First-principles data

AcBO3 (R3m); r2SCAN meta-GGA; largest coupling of a longitudinal thickness vibration 20.9 %; largest longitudinal piezoelectric strain coefficient 17.5 pC/N; largest longitudinal piezoelectric stress coefficient 1.36 C/m²; largest longitudinal piezoelectric voltage coefficient 153.1 mV m/N; hydrostatic piezoelectric coefficient 18.3 pC/N; largest piezoelectric shear coefficient 16.8 pC/N
wurtzite lithium chloride; r2SCAN meta-GGA; largest coupling of a longitudinal thickness vibration 8.2 %; largest longitudinal piezoelectric strain coefficient 18.2 pC/N; largest longitudinal piezoelectric stress coefficient 0.38 C/m²; largest transverse coefficient e31,f of a clamped film 0.36 C/m²; largest longitudinal piezoelectric voltage coefficient 354.1 mV m/N; largest harvesting figure e31,f²/ε 2.9 GPa
Na2SrSnS4 (Fmm2); r2SCAN+rVV10; largest coupling of a longitudinal thickness vibration 24.9 %; largest longitudinal piezoelectric stress coefficient 1.31 C/m²; largest transverse coefficient e31,f of a clamped film 1.47 C/m²; largest harvesting figure e31,f²/ε 9.9 GPa; hydrostatic piezoelectric coefficient 29.3 pC/N; largest coupling of a shear thickness vibration 51.1 %
Rb3Nb3O6(BO3)2 (P31m); r2SCAN meta-GGA; largest coupling of a longitudinal thickness vibration 45.4 %; largest longitudinal piezoelectric strain coefficient 35.9 pC/N; largest longitudinal piezoelectric stress coefficient 3.31 C/m²; largest transverse coefficient e31,f of a clamped film 2.01 C/m²; largest longitudinal piezoelectric voltage coefficient 152.0 mV m/N; largest harvesting figure e31,f²/ε 19.0 GPa
LiAlS2 (Pna21); r2SCAN+rVV10; largest coupling of a longitudinal thickness vibration 2.5 %; largest longitudinal piezoelectric strain coefficient 6.1 pC/N; largest longitudinal piezoelectric stress coefficient 0.38 C/m²; largest transverse coefficient e31,f of a clamped film 0.34 C/m²; largest longitudinal piezoelectric voltage coefficient 97.5 mV m/N; largest harvesting figure e31,f²/ε 1.9 GPa
KI2O5F (Pc); r2SCAN+rVV10; largest coupling of a longitudinal thickness vibration 30.2 %; largest longitudinal piezoelectric strain coefficient 56.1 pC/N; largest longitudinal piezoelectric stress coefficient 1.92 C/m²; largest transverse coefficient e31,f of a clamped film 0.76 C/m²; largest longitudinal piezoelectric voltage coefficient 394.7 mV m/N; largest harvesting figure e31,f²/ε 2.4 GPa
HoCuSnCl6 (R3); r2SCAN meta-GGA; largest coupling of a longitudinal thickness vibration 19.9 %; largest longitudinal piezoelectric strain coefficient 45.3 pC/N; largest longitudinal piezoelectric stress coefficient 0.79 C/m²; largest transverse coefficient e31,f of a clamped film 0.28 C/m²; largest longitudinal piezoelectric voltage coefficient 304.1 mV m/N; largest harvesting figure e31,f²/ε 0.6 GPa
Li2BaSiS4 (I-42m); r2SCAN meta-GGA; largest coupling of a longitudinal thickness vibration 0.8 %; largest longitudinal piezoelectric strain coefficient 3.7 pC/N; largest longitudinal piezoelectric stress coefficient 0.21 C/m²; largest transverse coefficient e31,f of a clamped film 0.34 C/m²; largest longitudinal piezoelectric voltage coefficient 47.9 mV m/N; largest harvesting figure e31,f²/ε 1.4 GPa
NaBi3O4Br2 (Amm2); r2SCAN meta-GGA; largest coupling of a longitudinal thickness vibration 0.7 %; largest longitudinal piezoelectric strain coefficient 2.3 pC/N; largest longitudinal piezoelectric stress coefficient 0.22 C/m²; largest longitudinal piezoelectric voltage coefficient 18.5 mV m/N; hydrostatic piezoelectric coefficient 6.0 pC/N; largest piezoelectric shear coefficient 5.7 pC/N
TaVO5 (Cc); r2SCAN meta-GGA; largest coupling of a longitudinal thickness vibration 30.6 %; largest longitudinal piezoelectric stress coefficient 11.15 C/m²; largest transverse coefficient e31,f of a clamped film 5.28 C/m²; largest harvesting figure e31,f²/ε 14.5 GPa; largest coupling of a shear thickness vibration 25.2 %
CsZn2Cl5 (P31m); r2SCAN+rVV10; largest coupling of a longitudinal thickness vibration 8.0 %; largest longitudinal piezoelectric strain coefficient 13.4 pC/N; largest longitudinal piezoelectric stress coefficient 0.28 C/m²; largest transverse coefficient e31,f of a clamped film 0.16 C/m²; largest longitudinal piezoelectric voltage coefficient 309.0 mV m/N; largest harvesting figure e31,f²/ε 0.5 GPa
KGeBr3 (potassium germanium bromide) (R3c); r2SCAN+rVV10; largest coupling of a longitudinal thickness vibration 46.5 %; largest longitudinal piezoelectric stress coefficient 0.91 C/m²; largest transverse coefficient e31,f of a clamped film 0.42 C/m²; largest harvesting figure e31,f²/ε 1.3 GPa; hydrostatic piezoelectric coefficient 88.2 pC/N; largest coupling of a shear thickness vibration 19.5 %
ZrOS (zirconium oxysulfide) (P2_13); r2SCAN meta-GGA; largest coupling of a longitudinal thickness vibration 1.3 %; largest longitudinal piezoelectric strain coefficient 5.4 pC/N; largest longitudinal piezoelectric stress coefficient 0.66 C/m²; largest transverse coefficient e31,f of a clamped film 0.67 C/m²; largest longitudinal piezoelectric voltage coefficient 34.8 mV m/N; largest harvesting figure e31,f²/ε 3.0 GPa
Ba4OCl6 (barium oxychloride) (P6_3mc); r2SCAN+rVV10; largest coupling of a longitudinal thickness vibration 3.5 %; largest longitudinal piezoelectric strain coefficient 14.0 pC/N; largest longitudinal piezoelectric stress coefficient 0.32 C/m²; largest transverse coefficient e31,f of a clamped film 0.28 C/m²; largest longitudinal piezoelectric voltage coefficient 181.8 mV m/N; largest harvesting figure e31,f²/ε 1.1 GPa
InPS4 (I-4); r2SCAN+rVV10; largest coupling of a longitudinal thickness vibration 0.8 %; largest longitudinal piezoelectric strain coefficient 5.3 pC/N; largest longitudinal piezoelectric stress coefficient 0.19 C/m²; largest transverse coefficient e31,f of a clamped film 0.35 C/m²; largest longitudinal piezoelectric voltage coefficient 66.8 mV m/N; largest harvesting figure e31,f²/ε 1.3 GPa
GaSbO3 (Pc); r2SCAN meta-GGA; largest coupling of a longitudinal thickness vibration 14.2 %; largest longitudinal piezoelectric strain coefficient 29.3 pC/N; largest longitudinal piezoelectric stress coefficient 1.59 C/m²; largest transverse coefficient e31,f of a clamped film 1.67 C/m²; largest longitudinal piezoelectric voltage coefficient 143.9 mV m/N; largest harvesting figure e31,f²/ε 17.9 GPa
BaYIO6 (P312); r2SCAN meta-GGA; largest coupling of a longitudinal thickness vibration 0.9 %; largest longitudinal piezoelectric strain coefficient 5.7 pC/N; largest longitudinal piezoelectric stress coefficient 0.37 C/m²; largest transverse coefficient e31,f of a clamped film 0.59 C/m²; largest longitudinal piezoelectric voltage coefficient 61.2 mV m/N; largest harvesting figure e31,f²/ε 3.8 GPa
CuScS2 (P3m1); r2SCAN meta-GGA; largest coupling of a longitudinal thickness vibration 1.0 %; largest longitudinal piezoelectric strain coefficient 4.9 pC/N; largest longitudinal piezoelectric stress coefficient 0.51 C/m²; largest transverse coefficient e31,f of a clamped film 0.46 C/m²; largest longitudinal piezoelectric voltage coefficient 28.3 mV m/N; largest harvesting figure e31,f²/ε 1.2 GPa
Sm3AuSnS7 (P63); r2SCAN meta-GGA; largest coupling of a longitudinal thickness vibration 19.3 %; largest longitudinal piezoelectric strain coefficient 56.1 pC/N; largest longitudinal piezoelectric stress coefficient 1.47 C/m²; largest transverse coefficient e31,f of a clamped film 1.44 C/m²; largest longitudinal piezoelectric voltage coefficient 237.0 mV m/N; largest harvesting figure e31,f²/ε 11.1 GPa
Li2SiO3 (Cmc21); r2SCAN meta-GGA; largest coupling of a longitudinal thickness vibration 13.0 %; largest longitudinal piezoelectric strain coefficient 10.1 pC/N; largest longitudinal piezoelectric stress coefficient 1.23 C/m²; largest transverse coefficient e31,f of a clamped film 0.66 C/m²; largest longitudinal piezoelectric voltage coefficient 128.0 mV m/N; largest harvesting figure e31,f²/ε 6.8 GPa
Na3H(OH)2 (C2); r2SCAN meta-GGA; largest coupling of a longitudinal thickness vibration 3.4 %; largest longitudinal piezoelectric strain coefficient 10.3 pC/N; largest longitudinal piezoelectric stress coefficient 0.40 C/m²; largest transverse coefficient e31,f of a clamped film 0.40 C/m²; largest longitudinal piezoelectric voltage coefficient 136.9 mV m/N; largest harvesting figure e31,f²/ε 2.2 GPa
Sr2BiVO6 (Cmc2_1); r2SCAN meta-GGA; largest coupling of a longitudinal thickness vibration 0.2 %; largest longitudinal piezoelectric strain coefficient 0.7 pC/N; largest longitudinal piezoelectric stress coefficient 0.21 C/m²; largest transverse coefficient e31,f of a clamped film 0.30 C/m²; largest longitudinal piezoelectric voltage coefficient 7.0 mV m/N; largest harvesting figure e31,f²/ε 0.8 GPa
BaZn2O3 (Cmc2_1); r2SCAN meta-GGA; largest coupling of a longitudinal thickness vibration 2.7 %; largest longitudinal piezoelectric strain coefficient 10.6 pC/N; largest longitudinal piezoelectric stress coefficient 0.65 C/m²; largest transverse coefficient e31,f of a clamped film 1.11 C/m²; largest longitudinal piezoelectric voltage coefficient 83.1 mV m/N; largest harvesting figure e31,f²/ε 10.6 GPa
Ba3HBr5 (Amm2); r2SCAN+rVV10; largest coupling of a longitudinal thickness vibration 6.0 %; largest longitudinal piezoelectric strain coefficient 15.0 pC/N; largest longitudinal piezoelectric stress coefficient 0.56 C/m²; largest longitudinal piezoelectric voltage coefficient 149.7 mV m/N; hydrostatic piezoelectric coefficient 8.2 pC/N; largest piezoelectric shear coefficient 31.3 pC/N